Calculated properties

DFT (PBE) run on Be5SiB3 [#44] finished: mass per unit volume = 2.33 g/cc, formation energy ΔE_cp relative to the most competing phases = -21 meV/atom, cohesive energy (E_coh) = 4.72 eV/atom, DOS at E_F = 0.13 per eV per atom
r2SCAN meta-GGA run on NaCdVO4 [Cmcm] finished: mass per unit volume = 4.44 g/cc, formation energy ΔE_cp relative to the most competing phases = -35 meV/atom, cohesive energy (E_coh) = 4.80 eV/atom
r2SCAN+U run on Ag2CoCl4 [#121] finished: mass per unit volume = 3.61 g/cc, formation energy ΔE_cp relative to the most competing phases = 44 meV/atom
r2SCAN meta-GGA run on Ag2BiTaO6 [R-3] finished: mass per unit volume = 9.16 g/cc, formation energy ΔE_cp relative to the most competing phases = 117 meV/atom, cohesive energy (E_coh) = 4.68 eV/atom
r2SCAN+U run on Li3Fe2P3O8 [#6] finished: mass per unit volume = 2.97 g/cc, formation energy ΔE_cp relative to the most competing phases = 356 meV/atom
r2SCAN+rVV10 run on Ag2CdI4 [I-42m] finished: mass per unit volume = 5.41 g/cc, formation energy ΔE_cp relative to the most competing phases = 21 meV/atom, cohesive energy (E_coh) = 2.36 eV/atom
vdW-DF-cx run on NbSe2Cl2 [C2/m] finished: mass per unit volume = 4.64 g/cc, formation energy ΔE_cp relative to the most competing phases = -2 meV/atom
DFT (PBE) run on L10 CoNi finished: mass per unit volume = 8.96 g/cc, formation energy ΔE_cp relative to the most competing phases = 17 meV/atom, cohesive energy (E_coh) = 4.89 eV/atom, DOS at E_F = 1.07 per eV per atom